Crystal	Symmetry	Case	Method	Average distance from each atom to its closest neighbor [Å]	Slab thickness between the outermost nuclei [Å]	Separation of the closest pair of atoms [Å]
O1 S2 Sb2	Cmc21, orthorhombic	(110) facet, slab thickness = 7.4 Å	DFT (PBEsol)	2.173	8.072	1.961